Calculated properties

compound & symmetry & case & method & remark & maximum atomic displacement in the host lattice [Å] \\
\hline
KCuS & P6₃/mmc, #194 & neutral interstitial copper, calculated in a cell of 24 atoms & r²SCAN & - & 0.521 \\
ordered GaTe₀.₃₇₅Se₀.₁₂₅S₀.₅ & P1, #1 & neutral interstitial selenium, calculated in a cell of 32 atoms & rVV10 & doubtful: the result may have an error that comes from the set-up or the analysis & 0.639 \\
Ga3NAsSb & Cm & neutral N interstitial, 36-atom cell & r²SCAN & - & 1.033 \\
BaAl₂Sn₂ & I4/mmm, #139 & neutral vacancy on the barium sublattice, calculated in a cell of 25 atoms & PBEsol & - & 0.084 \\
In2AlAsSb2 & I-4m2 & neutral In interstitial, 30-atom cell & r²SCAN & - & 0.322 \\
ZrSnS₄ & C2/m, #12 & neutral interstitial tin, calculated in a cell of 36 atoms & r2SCAN+D3(BJ) & - & 0.599 \\
YSc₆GaN₈ & Pmm2, #25 & neutral interstitial nitrogen, calculated in a cell of 32 atoms & r²SCAN & - & 0.447 \\
Si6Ge5Sn & P-4m2 & neutral H interstitial, 24-atom cell & r²SCAN & - & 0.438 \\
Ca4Ag3Ge & R-3m & neutral B interstitial, 32-atom cell & r²SCAN & - & 0.312 \\
LuPdSn & P31m & neutral Lu interstitial, 27-atom cell & r²SCAN & - & 0.735 \\